Computed values

Y4SnN2S (P-6m2), Te substituting for S, 1 in 4 by r2SCAN meta-GGA → unit-cell parameter a 3.605 Å, c lattice constant 14.07 Å, average nearest-neighbor distance at the 6-coordinate dopant site 2.919 Å, per-atom volume change ΔV/V$_0$ 2.267 %
CuSn2 (Fm-3m) by r2SCAN meta-GGA → unit-cell parameter a 6.428 Å, density ρ 7.528 g/cm^3, average nearest-neighbour interatomic distance 2.783 Å, minimum interatomic distance 2.783 Å
tetragonal BaO$_2$, point defect Al$_{\mathrm{O}}$, substitution level 1/32 by r2SCAN meta-GGA → unit-cell parameter a 3.833 Å, c lattice constant 7.042 Å, average distance from the dopant atom to the nearest neighboring atom 1.734 Å, per-atom volume change ΔV/V$_0$ 3.960 %
Ti$_3$ZnAl (C2/c), point defect Hg$_{\mathrm{Al}}$, substitution level 1/6 by r2SCAN meta-GGA → unit-cell parameter a 3.967 Å, lattice parameter b 20.48 Å, c lattice constant 3.968 Å, average nearest-neighbor distance at the 12-coordinate dopant site 2.874 Å, per-atom volume change ΔV/V$_0$ 0.992 %
alpha-Zn$_3$P$_2$, point defect Mo$_{\mathrm{Zn}}$ (site 3 of 3), substitution level 1/24 by r2SCAN meta-GGA → unit-cell parameter a 8.025 Å, c lattice constant 11.31 Å, average nearest-neighbor distance at the 3-coordinate dopant site 2.386 Å, per-atom volume change ΔV/V$_0$ -0.407 %
FeMn$_2$S$_4$ (Cm), point defect Ge$_{\mathrm{Mn}}$ (6-fold site), substitution level 1/8 by DFT (PBEsol) → unit-cell parameter a 11.84 Å, lattice parameter b 6.791 Å, c lattice constant 6.828 Å, average nearest-neighbor distance at the 6-coordinate dopant site 2.427 Å, per-atom volume change ΔV/V$_0$ 1.419 %
SrCuF$_4$ (I4/mcm), point defect Cr$_{\mathrm{Cu}}$, substitution level 1/4 by r2SCAN meta-GGA → unit-cell parameter a 5.667 Å, c lattice constant 10.66 Å, average nearest-neighbor distance at the 4-coordinate dopant site 1.947 Å, per-atom volume change ΔV/V$_0$ 0.900 %
ferrite (Fe), point defect Mn$_{\mathrm{Fe}}$, substitution level 1/32 by r2SCAN meta-GGA → unit-cell parameter a 2.872 Å, average nearest-neighbor distance at the 8-coordinate dopant site 2.526 Å, per-atom volume change ΔV/V$_0$ 0.796 %